Simulation summary

The (111) surface of Ti4AuAl11 in I4/mmm was studied in DFT-r2SCAN, where its WF equals 4.51 eV.
The (0001) surface of Zr8C7Sb2 in P-3m1 was studied in DFT-PBEsol, where its WF equals 4.92 eV.
Within DFT-r2SCAN, the (010) surface of InTa2S4 in Pmm2 is found to have a WF of 4.05 eV.
Within DFT-r2SCAN, the (201) surface of Na2Ta5N8 in P2/c is found to have a WF of 1.98 eV.
The (10-11) surface of Pt3Te8 in R-3 was studied in DFT-r2SCAN, where its WF equals 4.78 eV.
The (010) surface of ZrBS in Cmcm was studied in r²SCAN+rVV10, where its WF equals 3.91 eV.
The (001) surface of Nb2Sb3S4 in P21/m was studied in r²SCAN+D3, where its WF equals 6.09 eV.
The (102) surface of Ni3Pt2 in P-1 was studied in DFT-r2SCAN, where its WF equals 5.03 eV.